DFT results

compound; symmetry; method; optical dielectric constant (real part, 633 nm); absorptive part ε2 of the complex permittivity for 633 nm light
ordered MgHf0.5Zr4.5; P4/mmm, No. 123; r2SCAN; -6.0; 21
SrCo2Ga; P63/mmc, No. 194; r2SCAN; -2.1; 11
ordered Sr0.5Ca0.5PtZn; P-3m1, No. 164; r2SCAN; -4.2; 17
Ga4Al3; C2/m, No. 12; r2SCAN; -55; 26